According to r2SCAN meta-GGA, La3NiPd3 (No. 44) has a ρ × λ (worst axis) of 31.0 ×10⁻¹⁶ Ω m².
According to HSE06 hybrid DFT, Sn2VI6 (No. 12) has a calculated bandgap energy of 2.35 eV.
At the r2SCAN meta-GGA level, BaRhIrAs2 (No. 119) shows an average Bader charge of Ba of 1.29 e, an average Bader charge of Rh of -0.20 e, an average Bader charge of Ir of -0.50 e and an average Bader charge of As of -0.29 e.
At the r²SCAN+U level, LiFe(SeO4)2 (No. 12) shows a ΔHf of -1.20 eV per atom.
According to r²SCAN+rVV10, Tl2ScPaTe4 (No. 10) has an avg. Bader vol. (Tl) of 31.5 Å³, an avg. Bader vol. (Sc) of 12.6 Å³, an avg. Bader vol. (Pa) of 24.1 Å³ and an avg. Bader vol. (Te) of 40.7 Å³.
At the r2SCAN meta-GGA level, RhSbS3 (Pnma) shows an electric field gradient (EFG) Vzz at rhodium nuclei of 2.28 ×10²¹ V/m², an electric field gradient asymmetry η at the rhodium nucleus of 0.84, an electric field gradient (EFG) Vzz at antimony nuclei of -24.7 ×10²¹ V/m², an electric field gradient asymmetry η at the antimony nucleus of 0.14, a Sb quadrupolar coupling magnitude of 325 MHz and a highest pure quadrupole resonance frequency of antimony of 97.1 MHz.
At the r²SCAN+rVV10 level, InIr4Te8 (No. 216) shows a calculated band gap with SOC of 0.00 eV.
According to r2SCAN meta-GGA, ZrCu2Al4 (No. 11) has a lightness (L*) of 79, a CIE a* of 0.00, a colour coordinate b* of -2 and a C* (CIELAB color) of 2.